reaction Mo(CH2CHCH2)Cp(CO)* → MoCp(CO)* + CH2CHCH2* on Mo(321); optB88-vdW//rev-vdW-DF2 (remark: this method puts whole depositions too far uphill); reaction energy (each species adsorbed separately) -0.86 eV
cyclo[CH$_{2}$CH$_{2}$CH$_{2}$CHCH$_{2}$CH$_{2}$CHCH] on the Al termination of θ-CuAl$_{2}$(001); rev-vdW-DF2; net Bader charge on the adsorbate -1.94 e; work function change on adsorption (one adsorbate per 1.46 nm²) -0.08 eV; highest harmonic wavenumber of the adsorbate 2935 cm-1
3C-metallic silver, Ni–vacancy complex (Ni$_\text{Ag}$–V$_\text{Ag}$), minimum-energy geometry along the jump path; r2SCAN meta-GGA (remark: a rival form or path lies close; the same calculation in PBEsol missed its lab check); relaxation volume -12.8 Å³
C$_{2}$H$_{4}$* → CH$_{2}$CH* + H* on Ru(10$\bar{1}$5); optB88-vdW//rev-vdW-DF2 (remark: the same calculation in rev-vdW-DF2 missed its lab check); activation barrier from the adsorbed reactant 0.54 eV; energy of the transition state relative to the gas-phase reactant -1.17 eV
gas-phase dissociative electron attachment e⁻ + BuPO3H2 → CH3CHCH2CH2P(O)(OH)2⁻ (rearranged) + H, parent molecule: butylphosphonic acid; B2GP-PLYP-D3(BJ)//ωB97X-D3(BJ) (remark: not checked against measurements); thermochemical threshold energy at 0 K 0.77 eV
calcium–antimony neutral-atom pair in isolation, lowest state found, referenced to the free atoms; scalar-relativistic CCSD(T) (remark: not checked against measurements); interaction energy (0.25 Å apart) 10511.2 eV; interaction energy (0.3 Å apart) 6892.8 eV; interaction energy (0.35 Å apart) 4649.2 eV; interaction energy (0.4 Å apart) 3267.9 eV; interaction energy (0.45 Å apart) 2376.9 eV; interaction energy (0.5 Å apart) 1781.7 eV
rocksalt-structured AlN with substitutional B at a cation fraction of 12.5%, 0 GPa, Al$_{42}$B$_{6}$N$_{48}$ quasirandom supercell, single configuration; DFT (PBEsol) (remark: not checked against measurements); lattice constant a 4.054 Å
elementary step C$_{2}$H$_{6}$* → C$_{2}$H$_{5}$* + H* on the Ni-terminated (100) surface of δ-Ni$_{2}$Si (axes b < a < c); harmonic transition-state theory on optB88-vdW//rev-vdW-DF2 (remark: the same calculation in rev-vdW-DF2 missed its lab check on barriers); log10 of the forward rate constant in s⁻¹ (200 °C) 4.5; log10 of the forward rate constant in s⁻¹ (300 °C) 5.9; log10 of the forward rate constant in s⁻¹ (400 °C) 6.9; log10 of the backward rate constant in s⁻¹ (300 °C, per site at unit coverages) 9.2; log10 of the reaction probability per collision from the gas (300 °C) -5.5
amorphous In-Ga-Zn oxide (In:Ga:Zn = 2:1:3), O atom (bonded to 1 In, 1 Ga and 1 Zn; 2.85 Å from the defect) at an O vacancy (charge +2; the missing O was bonded to 1 In, 1 Ga and 2 Zn; nearest metals Zn at 2.1 Å, Zn at 2.1 Å, In at 2.4 Å, Ga at 2.6 Å and In at 3.0 Å); r2SCAN meta-GGA (remark: not checked against measurements; a learned potential made the glass; without the cell's charged background, about 0.2 eV higher per unit of positive charge; with the core hole its sign may differ); initial-state O 1s binding-energy shift (relative to its element's mean in the defect-free film) -0.36 eV; initial-state O 1s binding-energy shift (relative to the same atom without the defect) 0.32 eV
the reaction Ta(NH)I2* → TaI2* + NH* on N-terminated ε-TaN(10-11); optB88-vdW//rev-vdW-DF2 (remark: the same calculation in rev-vdW-DF2 missed its lab check; the saddle has no imaginary mode on a rigid slab); activation barrier from the adsorbed reactant 1.01 eV
gallium zinc oxide (amorphous, 1 Ga per 1 Zn), O atom (bonded to 1 Ga and 3 Zn; 3.50 Å from the defect) at an O vacancy (charge 0; the missing O was bonded to 2 Ga and 2 Zn; nearest metals Zn at 1.7 Å, Ga at 1.8 Å, Ga at 1.8 Å, Zn at 2.6 Å and Zn at 3.1 Å); LAK on r²SCAN geometries (remark: such values missed their lab check; a learned potential made the glass); quadrupole coupling C_Q of ¹⁷O 2.12 MHz
polar Pca2₁ Hf$_{0.5}$Zr$_{0.5}$O$_{2}$ containing Y on 6.25% of cation sites together with compensating O-site vacancies on 1.56% of O sites, (001) film, 0% biaxial strain, Hf$_{15}$Zr$_{15}$Y$_{2}$O$_{63}$ SQS cell, single domain, axis 1 = long axis, axis 3 ∥ P (fluorite reference); r²SCAN+rVV10 (remark: not checked against measurements); elastic constant C44 87 GPa; elastic constant C55 83 GPa; elastic constant C66 118 GPa